First-principles data

* Ga2O3 with an amorphous structure, O atom (neighbours Ga at 1.87 Å (which has 5 O), Ga at 1.88 Å (4 O), Ga at 1.94 Å (5 O); 2.79 Å from the defect) at an O vacancy holding one H (charge +1; as H on metal; the missing O was bonded to 3 Ga; nearest metals Ga at 1.8 Å, Ga at 2.0 Å, Ga at 2.3 Å, Ga at 3.1 Å and Ga at 3.2 Å): r²SCAN (remark: such values missed their lab check; a learned potential made the glass) ¹⁷O QCC (C_Q) 5.80 MHz, electric field gradient asymmetry parameter 0.44
* hydroxylated monoclinic HfO2(-111), with 2.3 terminal OH and 2.3 bridging OH per nm², band of the bend of OH bonded to Hf (one mode per cell) at the reacting site before the step O-H* + SiMe3Cl → O-SiMe3* + HCl, 1.3 nm² cell: rev-vdW-DF2 (remark: not checked against measurements) IR intensity per cell from the dynamic dipole normal to the surface 23 km/mol
* reaction Ta(N(CH3)2)2(NH2)* → Ta(HN(CH3)2)(N(CH3)2)(NH)* on N-terminated ε-TaN(10-11): harmonic transition-state theory on r2SCAN+rVV10//rev-vdW-DF2 (remark: the same calculation in rev-vdW-DF2 missed its lab check on barriers) log10(k_1/s⁻¹), forward step, T = 200 °C 1.7, log10(k_1/s⁻¹), forward step, T = 300 °C 3.7, log10(k_1/s⁻¹), forward step, T = 400 °C 5.0, lg(k_rev/s⁻¹) at 300 °C 2.4
* amorphous InGaZnO4 of low density (5.24 g/cm³), Ga atom (neighbours O at 1.82, 1.87, 1.88 and 1.89 Å; nearest metal Zn at 3.10 Å; 2.37 Å from the defect) at interstitial H (charge +1; as a hydroxyl; nearest metals Ga at 2.4 Å, Zn at 2.5 Å, Ga at 2.7 Å, Ga at 3.4 Å and Zn at 3.5 Å): r²SCAN (remark: not checked against measurements; a learned potential made the glass; without the cell's charged background, about 0.2 eV higher per unit of positive charge; with the core hole its sign may differ) initial-state gallium 1s core-electron binding energy minus its mean value in the film without defects 0.20 eV, initial-state Ga 1s core-level binding energy shift relative to the same atom in the defect-free structure 0.24 eV
* Ti2Rh (I4/mmm), J ∥ [010] on (101), single crystal, Fuchs-Sondheimer-type diffuse surfaces with p = 0: r2SCAN + a Boltzmann size-effect model (remark: not checked against measurements; its bulk resistivity comes from a calculation that missed its lab check) resistivity of a 5 nm wide square wire at 295 K 38.1 μΩ cm, resistivity of a 10 nm wide square wire at 295 K 22.9 μΩ cm, resistivity of a 20 nm wide square wire at 295 K 15.2 μΩ cm
* CHCC(a) → CH(a) + C2(a) at the Al-terminated Al3Ti(110) surface: harmonic transition-state theory on r2SCAN+rVV10//rev-vdW-DF2 (remark: the same calculation in rev-vdW-DF2 missed its lab check on barriers) log10(k_1/s⁻¹), forward step, T = 200 °C -5.2, log10(k_1/s⁻¹), forward step, T = 300 °C -2.0, log10(k_1/s⁻¹), forward step, T = 400 °C 0.3, log10 k_b (s⁻¹ per site, unit coverages) at 300 °C 4.0
* breakup of a free Rh(O2CH) molecule into atomic rhodium and O2CH⁻ on electron capture: PBE0-D3(BJ)//ωB97X-D3(BJ) (remark: not checked against measurements; a ground state's spin is unsure; an atom's spin-orbit lowering may be too small) thermochemical threshold E_th(0 K) 0.18 eV
* CdS (P63mc), As on S's site at the I2 stacking fault on (0001), charge -1: r²SCAN Bader charge of As at the site nearest the fault plane -0.78 e, nearest-neighbour distance of As at the site closest to the fault plane 2.535 Å, Q_Bader(As), far from the fault -0.79 e, shortest bond length of As in the bulk-like region away from the fault 2.537 Å